First-principles data

formula & space group & case & theory & remark & result \\
\hline
GeIn$_{4}$SnTe$_{8}$ & C2/m & - & r2SCAN+rVV10 & - & lattice parameter along the a axis 27.37 Å; lattice parameter b 4.285 Å; unit cell dimension c 7.387 Å; mass per unit volume 6.434 g/cm^3; nearest-neighbor distance averaged over all atoms 2.920 Å; lattice angle β of the conventional cell 95.17 degrees \\
GaRh$_{5}$Y$_{6}$ & C2/m & neutral Y vacancy (next to 2 Ga, 6 Rh and 6 Y), 24-atom cell, from the pure elements & r2SCAN+D3(BJ) & doubtful: it includes the strain energy of another functional's geometry & defect formation energy 2.1 eV \\